First-principles data

With GGA-PBE, we obtain for a (100)-oriented monoclinic Al3Co2 surface in C2/m, no. 12 (slab thickness = 3.7 Å) (remark: doubtful: it includes the strain energy of another functional's geometry) a specific surface energy of 1.36 J m-2.
Calculations on a (0001)-oriented rhombohedral Ga2Li3 surface in R-3m, no. 166 (slab thickness = 4.6 Å) with GGA-PBEsol yield a specific surface energy of 0.76 J m-2.
Calculations on the (101) surface of Ta2Co in I4/mcm (5.7 Å film) with GGA-PBEsol yield a specific surface energy of 3.10 J m-2.
Calculations on a (11-20)-oriented rhombohedral Al3ZnC3 surface in R3m, no. 160 (slab thickness = 8.4 Å) with GGA-PBEsol yield a specific surface energy of 1.89 J m-2.
With LDA, we obtain for a (11-20)-oriented rhombohedral NiPt2CoSi2 surface in R3m, no. 160 (slab thickness = 5.8 Å) (remark: doubtful: it includes the strain energy of another functional's geometry) a specific surface energy of 2.43 J m-2.
Calculations on a (11-20)-oriented wurtzite aluminum nitride surface (slab thickness = 7.8 Å) with GGA-PBE yield a specific surface energy of 2.23 J m-2.
Calculations on the (0001) surface of 4H-Ag in P63/mmc (16.3 Å film) with revPBE (remark: doubtful: it includes the strain energy of another functional's geometry) yield a specific surface energy of 0.59 J m-2. Measurements on Ag (Fm-3m) find a mean surface energy of 1.14 J/m².
With rigid-ion Morse (force field), we obtain for the (10-10) surface of wurtzite MgO in P63mc (5.7 Å film) a specific surface energy of 1.21 J m-2. When MgO (Fm-3m) is measured, the mean surface energy is 1 J/m² (298 K, in vacuum).
With PET-OMAD-S+D3(BJ) (machine-learned potential), we obtain for a (11-20)-oriented trigonal ZnCdSeTe surface in P3m1, no. 156 (slab thickness = 4.3 Å) a specific surface energy of 0.39 J m-2.
Calculations on a (001)-oriented rock-salt zirconium monocarbide surface (slab thickness = 14.1 Å) with PET-OMAD-S (machine-learned potential) yield a specific surface energy of 1.80 J m-2. In experiments on ZrC (Fm-3m), the mean surface energy is 0.9 J/m².
With PET-MAD-S 1.6 (machine-learned potential), we obtain for the (100) surface of Si2CGe in P-4m2 (12.2 Å film) a specific surface energy of 0.89 J m-2.
Calculations on a (11-20)-oriented trigonal GaIn2P3 surface in P3m1, no. 156 (slab thickness = 8.1 Å) with GGA-PBEsol yield a specific surface energy of 0.68 J m-2.
With GGA-PBE, we obtain for a (11-20)-oriented trigonal Zn2CdO3 surface in P3m1, no. 156 (slab thickness = 6.7 Å) a specific surface energy of 0.66 J m-2.
Calculations on a (11-20)-oriented trigonal Cd2PI surface in P3m1, no. 156 (slab thickness = 10.9 Å) with PET-OMAD-S+D3(BJ) (machine-learned potential) yield a specific surface energy of 0.47 J m-2.
With PET-MAD-S 1.6+D3(BJ) (machine-learned potential), we obtain for the (100) surface of Al4N3F3 in C2 (12.2 Å film) a specific surface energy of 2.17 J m-2.
With GGA-PBE, we obtain for the (11-20) surface of Sc2CSe in R3m (9.5 Å film) a specific surface energy of 0.62 J m-2.
Calculations on a (100)-oriented surface of tetragonal iridium dioxide (IrO2) in P4_2/mnm, no. 136 (slab thickness = 9.0 Å) with vdW-DF-cx (remark: doubtful: it includes the strain energy of another functional's geometry) yield a specific surface energy of 2.45 J m-2.
With GGA-PBEsol, we obtain for a (010)-oriented orthorhombic WHfO4 surface in Cmmm, no. 65 (slab thickness = 10.4 Å) a specific surface energy of 1.04 J m-2.
Calculations on the (001) surface of HfTi2N3 in Immm (4.6 Å film) with GGA-PBEsol yield a specific surface energy of 3.11 J m-2.
With GGA-PBEsol, we obtain for a (010)-oriented monoclinic AgNaH2F4 surface in C2/m, no. 12 (slab thickness = 8.8 Å) a specific surface energy of 0.21 J m-2.
With LDA, we obtain for a (100)-oriented tetragonal ZnBeCaGe2 surface in P4/nmm, no. 129 (slab thickness = 6.1 Å) a specific surface energy of 1.11 J m-2.
With WC, we obtain for a (110)-oriented surface of roquesite (copper indium sulfide) (slab thickness = 3.9 Å) a specific surface energy of 0.49 J m-2.
With rigid-ion Morse (force field), we obtain for a (010)-oriented orthorhombic ZnMg5O6 surface in Cmmm, no. 65 (slab thickness = 12.7 Å) a specific surface energy of 1.10 J m-2.
Calculations on a (100)-oriented surface of tetragonal yttrium nickel borocarbide (YNi2B2C) in I4/mmm, no. 139 (slab thickness = 5.3 Å) with PET-MAD-S 1.6 (machine-learned potential) yield a specific surface energy of 2.31 J m-2.
Calculations on a (110)-oriented orthorhombic NbTiSi4 surface in F222, no. 22 (slab thickness = 8.3 Å) with RPBE (remark: doubtful: it includes the strain energy of another functional's geometry) yield a specific surface energy of 2.19 J m-2.
With r²SCAN, we obtain for a (11-20)-oriented hexagonal SnNaP surface in P6_3mc, no. 186 (slab thickness = 9.8 Å) a specific surface energy of 0.71 J m-2.
Calculations on a (0001)-oriented A-type lutetia surface in P-3m1, no. 164 (slab thickness = 11.5 Å) with MACE-MPA-0 (machine-learned potential) yield a specific surface energy of 0.70 J m-2.
Calculations on a (11-20)-oriented rhombohedral CrCsS2 surface in R-3m, no. 166 (slab thickness = 3.7 Å) with PET-OMat-S (machine-learned potential) yield a specific surface energy of 0.08 J m-2.
With r²SCAN, we obtain for the (100) surface of AlB2N2P in Imm2 (6.4 Å film) (remark: doubtful: it includes the strain energy of another functional's geometry) a specific surface energy of 2.04 J m-2.
Calculations on a (11-20)-oriented trigonal HgCdSTe surface in P3m1, no. 156 (slab thickness = 8.7 Å) with GGA-PBEsol yield a specific surface energy of 0.16 J m-2.
With PET-OMat-S (machine-learned potential), we obtain for a (110)-oriented CaF2-type nickel disilicide surface (slab thickness = 5.8 Å) a specific surface energy of 1.24 J m-2.
With GGA-PBE, we obtain for a (001)-oriented monoclinic La2SO6 surface in C2/c, no. 15 (slab thickness = 4.0 Å) (remark: doubtful: it includes the strain energy of another functional's geometry) a specific surface energy of 0.80 J m-2.